Calculated properties

| Formula | Space group | Case | Theory | Result |
|---|---|---|---|---|
| Heusler AlPd2Sc | - | no spin | r²SCAN | ρ 7.37 g/cm^3; DOS at the Fermi level 0.466 per eV per atom |
| Be3Co | Fm-3m, No. 225 | - | r²SCAN | bulk modulus 155 GPa |